| compound | case | theory | remark | result |
|---|---|---|---|---|
| B2 CuPd | relaxed using the r2SCAN functional | r²SCAN | - | average carrier speed at the Fermi level 7.23 ×10⁵ m/s |
| adlayer of atomic C on Si-terminated MnP-type RhSi(011) (axes b < a < c) | periodic surface cell of 1.58 square nanometres | r²SCAN+rVV10//rev-vdW-DF2 | not checked against measurements; the surface itself rearranges | average formation energy per adsorbed species at 10.1 per square nanometre, relative to CH4 and H2 in the gas phase 3.23 eV |
| O at 7.7 atoms per nm² sandwiched by FeB-type TiSi(010) on either side | stack given from the bottom upwards, close-packed rows aligned | LAK + Landauer transport | the same calculation in r2SCAN missed its lab check on sharp joins of pure metals; an idealized interface | area-specific resistance 6.32 fΩ m²; mean reflection coefficient for electrons 60.9 %; G/A (Landauer) 0.09635 ×10¹⁵ S/m² |
| Al(CH3)ClI on the Al-terminated (110) surface of Al3Ta | - | detailed balance with unit sticking on r²SCAN+rVV10//rev-vdW-DF2 | the same calculation in rev-vdW-DF2 missed its lab check on binding energies | common logarithm of the desorption rate coefficient k_des in s⁻¹ at 200 °C -5.3; common logarithm of the desorption rate coefficient k_des in s⁻¹ at 300 °C -1.3; common logarithm of the desorption rate coefficient k_des in s⁻¹ at 400 °C 1.4 |